First-principles data

[ωB97M-V/SMD//B3LYP-D4] aqueous oxidation of the Si-Si bond of SiF-Si at a corner of a ten-atom cage cut from silicon and capped with H, as on a (111) face (a cluster model of silicon) by H2O2 with F⁻, 3 additional explicit water molecules, 1 M preassociated etchant, stepwise oxidation (remark: this method missed its lab check): electronic energy of the reactant complex relative to the separated reactants = -24.6 kJ/mol, electronic energy of the first transition state relative to the separated reactants (Si-O forms and 2 H transfers) = 27.1 kJ/mol, electronic energy of the intermediate relative to the separated reactants (adduct) = -12.1 kJ/mol, electronic energy of the second transition state relative to the separated reactants (Si-O forms, Si-Si breaks, O-O breaks and H transfer) = 28.3 kJ/mol, electronic energy of the product complex relative to the separated reactants = -537.3 kJ/mol
[HSE06] monoclinic zirconia, Hf-Si pair (Hf_Zr–Si_Zr), charge -1, spin 1/2, about C1 symmetry, nucleus: Si with 3 O at 1.66 to 1.69 Å, part of the defect and with the most spin (remark: the isotropic part lacks core polarization): isotropic ²⁹Si hyperfine coupling a = -1639 MHz, axial ²⁹Si hyperfine coupling b (A∥ = a + 2b) = -60.6 MHz
[RPBE] Cl diffusion along the Σ27 (115)[1-10] symmetric tilt grain boundary in fcc Cu (remark: the same calculation in r2SCAN missed its lab check): energy of the substitutional Cl above the most stable state of Cl there = 0.00 eV, energy of the pair of substitutional Cl and a vacancy on Cu sites above the most stable state of Cl there = 0.22 eV, energy of the Cl interstitial or interstitialcy above the most stable state of Cl there = 0.56 eV
[ωB97M-V//r²SCAN+rVV10] Ti(OiPr)4 adsorbed on bare Si0.5Ge0.5(100), with buckled dimers (p(2×2)), coverage 0.41 per nm², intact (remark: the same calculation in r2SCAN+rVV10 missed its lab check; one random arrangement of the alloy): adsorption energy (negative if bound) = -2.93 eV
[HSE06 at r²SCAN's lattice] bixbyite yttrium oxide, vacancy-H pair (V_Y–H_i), C1-symmetric defect with net charge -2: bond length H-O (at the defect) = 0.970 Å, distance H···O (to the nearest acceptor that the defect's H faces) = 2.304 Å
[optB86b-vdW on r²SCAN geometries] ScAl (Pm-3m), Co on Al's site (remark: not checked against measurements): solution energy (against bulk Co and bulk Al) = 0.30 eV
[RPBE//rev-vdW-DF2] reaction Mo(N(CH3)2)4* → Mo(CH3NCH2)(N(CH3)2)3* + H* on Mo/Si-terminated tetragonal MoSi2(110): activation barrier from the adsorbed reactant = 0.69 eV, energy of the transition state relative to the gas-phase reactant = 0.08 eV
[r²SCAN+rVV10//rev-vdW-DF2] CH3NH2* → CH3* + NH2* on Si-terminated Mo5Si3(110) (remark: the same calculation in rev-vdW-DF2 missed its lab check; only an estimate, as no saddle converged): activation barrier from the adsorbed reactant = 1.60 eV, energy of the transition state relative to the gas-phase reactant = 0.42 eV
[r²SCAN with HSE06 band edges] c-boron arsenide, Ir-on-B substitution (Ir_B) (remark: a charge may not be stable): highest stable charge = 2 e
[r²SCAN+rVV10] polar orthorhombic (Pca21) Hf0.5Zr0.5O2 with Sr on 3.12% of the cation sites and compensating vacancies on 1.56% of the O sites, (111) film at +1% biaxial strain, one quasi-random Zr16Hf15SrO63 cell, uniform polarization reversal through the tetragonal structure: volume per cation site (at the transition state) = 33.92 Å³, calculated band gap (at the transition state) = 4.3 eV
[HSE06] β-Ga2O3 (C2/m), Mg on Ga's site next to interstitial Ga, in its lowest form at each charge (remark: not checked against measurements): lowest principal value of the elastic dipole (positive if it expands the crystal) (charge 0) = 13.3 eV, middle principal value of the elastic dipole (positive if it expands the crystal) (charge 0) = 24.6 eV, highest principal value of the elastic dipole (positive if it expands the crystal) (charge 0) = 43.4 eV
[ωB97M-V/C-PCM//B3LYP-D4] reaction HCl + Sc(OH)2(NHScF2(H2O))(H2O) → Sc(OH)2(NH2)(H2O) + ScF2Cl(H2O) in water, 1 mol dm⁻³ in pure water, undissociated forms, no explicit solvent (remark: checked against only a few measurements): Gibbs energy of reaction at 25 °C = -99.5 kJ/mol
[DD-r²SCAN] C-type scandium oxide, Al-vacancy pair (Al_Sc–V_O), lowest formation energy configuration for each q (remark: not checked against measurements): relaxation volume (charge +1, Fermi level at the valence band top) = -7.3 Å³, relaxation volume (charge +1, Fermi level at the conduction band bottom) = -6.0 Å³
[rev-vdW-DF2] uncovered (110) surface of SnO2 with the rutile structure, ordered monolayer of the sulfonic acid C12H26O3S (R-SO3H → RSO3* + H*, R = dodecyl, H* on a surface anion), packing density 3.11 molecules/nm², 2 per supercell (remark: sensitive to the slab's thickness): number of gauche bonds in the tails = 0 per cell, mean number of bonds to the surface = 1.5 per molecule, mean bond length from the molecule's O to the surface's Sn = 2.17 Å
[ωB97X-D3(BJ)] gas-phase formation of Mo(CH2CHCH2)3I and CH3CHCH2 from Mo(CH2CHCH2)4 and HI by protonolysis: transition-state entropy at 298 K and 1 bar (relative to the separated reactants, singlet path, step 2 of 2) = -120.2 J/(mol K), zero-point contribution to the transition-state enthalpy (relative to the separated reactants, singlet path, step 2 of 2) = 11.4 kJ/mol
[r²SCAN ΔSCF on r²SCAN+rVV10 geometries] clean TiN(100), N atom (in C12H29N3Ta; bonded to C and Ta, and to Ti of the surface) of the adsorbed product of the step Ta(NtBu)(NEt2)3 → Ta(NtBu)(NEt2)2* + NEt2*, at a coverage of 0.86/nm² (remark: not checked against measurements; the product may have lower forms): initial-state part of the N 1s shift (relative to N bonded to C and Ta in gaseous Ta(NtBu)(NEt2)3, after adding the adsorbate-free surface's work function) = 0.69 eV
[r²SCAN] silica (P41212), low-cristobalite structure, sheared along [100] on the (010) plane, other five stress components relaxed (remark: this method missed its lab check; in r2SCAN an instability sets in before the peak): ratio of the ideal strength to the shear modulus = 0.610
[PBEsol] grain boundary diffusion of Nb along the Σ5 (310)[001] symmetric tilt grain boundary in fcc Rh (remark: the same calculation in r2SCAN missed its lab check): segregation energy from its most stable site in bulk Rh (negative if bound) = -0.22 eV
[PBEsol] beryllium-doped wurtzite ZnO (25% of cation sites), (0001)-oriented film at +2% epitaxial strain, biaxial, one Zn36Be12O48 special quasirandom structure, uniform switching through the hexagonal layered (h-BN-type) phase (remark: the same calculation in r2SCAN+rVV10 missed its lab check; real films switch at far lower fields): intrinsic coercive field from the path's steepest slope (forward) = 24.9 MV/cm, intrinsic coercive field from the path's steepest slope (backward) = 26.3 MV/cm
[r²SCAN on HSE06 geometries] baddeleyite-type hafnium oxide, Ca-W pair (Ca_Hf–W_Hf), charge -1, spin 1/2, about C1 symmetry, nucleus: O with 1 W at 1.90 Å, 1 Hf at 2.07 Å and 1 Ca at 2.38 Å, 1.9 Å from the atom with the most spin (remark: in a test radical the isotropic part was over 25% off the all-electron value): isotropic ¹⁷O hyperfine coupling a = -3.68 MHz, axial ¹⁷O hyperfine coupling b (A∥ = a + 2b) = -9.00 MHz
[G0W0@ωB97X-D3(BJ)//ωB97X-D3(BJ)] gaseous Al(iPr)3, name: triisopropylaluminium (remark: not checked against measurements): binding energy of occupied level 8 (counted from the highest, with levels of like energy grouped) = 15.5 eV, binding energy of occupied level 9 (counted from the highest, with levels of like energy grouped) = 18.8 eV, binding energy of occupied level 10 (counted from the highest, with levels of like energy grouped) = 22.1 eV, binding energy of occupied level 11 (counted from the highest, with levels of like energy grouped) = 24.4 eV
[PBEsol on HSE06 geometries] diamond cubic Si (Fd-3m), Al on Si's site next to Se on Si's site, charge 0, spin 1/2, about C3v symmetry, nucleus: Al with 3 Si at 2.41 Å and 1 Se at 2.55 Å, part of the defect, 4.04 Å from the atom with the most spin (remark: probably depends on the cell's size): quadrupole coupling eQVzz/h of ²⁷Al = 18.1 MHz, net spin on the atom (in its Voronoi cell) = 0.024 electrons
[PBEsol + non-self-consistent spin-orbit coupling on rescaled r²SCAN geometries] OsAl (Pm-3m), unsupported (110) film with a thickness of 0.64 nm, made, 3-atomic-layer film with current flowing along [001] at 300 K (remark: not checked against measurements): ballistic conductance per width = 8.39 G₀/nm, ballistic conductance per cross-sectional area = 1.02 ×10¹⁵ S/m², ratio to the bulk's ballistic conductance per area = 0.844, ratio to the bulk's conductivity (at the same constant relaxation time) = 0.538
[r²SCAN] amorphous In-Ga-Zn-O (In:Ga:Zn = 2:3:1), O atom (bonded to 1 In, 2 Ga and 1 Zn at 1.83 to 2.42 Å), quenched, defect-free, sample ID 7 (remark: such values missed their lab check; a learned potential made the glass): quadrupole coupling C_Q of ¹⁷O = 4.24 MHz, field-gradient asymmetry η = 0.61